Calculated properties

amorphous InGaZnO4, O atom (neighbours Zn at 1.90 Å (which has 3 O), Zn at 1.96 Å (4 O), In at 2.15 Å (6 O), In at 2.35 Å (6 O)), defect-free, quenched sample 8, 1 eV broadening, energy scale calibrated to ZnO's measured peak by LAK with a full core hole on r²SCAN geometries (remark: such values missed their lab check; a learned potential made the glass) -> onset energy of the oxygen K-edge NEXAFS spectrum at the 0.25 Mb level 531.93 eV, center of gravity of the O K-edge absorption from 528 to 548 eV 538.45 eV, O K-edge NEXAFS peak position (1st of 4) 533.5 eV, energy of the 2nd of 4 peaks in the O K-edge XANES 536.9 eV, position of the 3rd of 4 oxygen K-edge X-ray absorption peaks 541.5 eV, O K-edge XAS peak position (4th of 4 peaks) 546.0 eV